DFT results

DFT-LDA predicts that MoSnS2Te2 (P-3m1) (on the lattice of ZrSnS2Te2) (remark: doubtful) has a density of states within about 0.2 eV of the Fermi energy of 0.848 states/eV per atom.
rMS-RPBEl gives HfTiGe (P4/nmm) (+1% biaxial strain in the (110) plane) a density of states within about 0.2 eV of the Fermi energy of 0.782 states/eV per atom.
r2SCAN+rVV10 predicts that SnHfMoS6 (P3m1) has a density of states within about 0.2 eV of the Fermi energy of 0.188 states/eV per atom.
HSE06 hybrid DFT gives MnFe2PdCo2 (P4mm) a density of states within about 0.2 eV of the Fermi energy of 0.288 states/eV per atom, a spin polarization P close to the Fermi level of -26.97 % and a highest spin magnetic moment among all atomic sites of 4.010 μB.
DFT (PBEsol) gives Ta4Re (I4/m, No. 87) a density of states within about 0.2 eV of the Fermi energy of 0.793 states/eV per atom.
WC predicts that CaMgTl2Al (I-4m2, No. 119) has a density of states within about 0.2 eV of the Fermi energy of 0.265 states/eV per atom.
HSE12s gives CaAg6Ge2 (P4/mmm, No. 123) (+1% biaxial strain parallel to (001)) a density of states within about 0.2 eV of the Fermi energy of 0.235 states/eV per atom, an energy relative to the unstrained structure of 1.085 meV/atom and an average in-plane stress (tensile positive) of 0.777 GPa.
r2SCAN meta-GGA gives CoNi3Al4 (Pmmm, No. 47) (+2% biaxial strain parallel to (100)) a density of states within about 0.2 eV of the Fermi energy of 0.435 states/eV per atom and an average in-plane stress (tensile positive) of 5.238 GPa.
WC predicts that PbGe7 (P-4m2, No. 115) has a density of states within about 0.2 eV of the Fermi energy of 0.100 states/eV per atom.
DFT-LDA gives body-centered cubic zirconium a density of states within about 0.2 eV of the Fermi energy of 1.836 states/eV per atom and an avg. Fermi velocity v_F of 4.030 10⁵ m/s.
DFT-LDA gives Co7Au2 (P-31m, No. 162) (at the lattice parameters of Pd7Au2) a density of states within about 0.2 eV of the Fermi energy of 1.120 states/eV per atom, a spin polarization P close to the Fermi level of -68.85 % and a highest spin magnetic moment among all atomic sites of 1.834 μB.
DFT (PBEsol) gives W4Mo3 (R-3m, No. 166) a density of states within about 0.2 eV of the Fermi energy of 0.512 states/eV per atom, a G_VRH of 146.3 GPa, a Young's modulus (Voigt–Reuss–Hill average) of 378.6 GPa, a second-order elastic constant C11 of 493.7 GPa, a second-order elastic constant C12 of 202.7 GPa and a second-order elastic constant C13 of 218.0 GPa.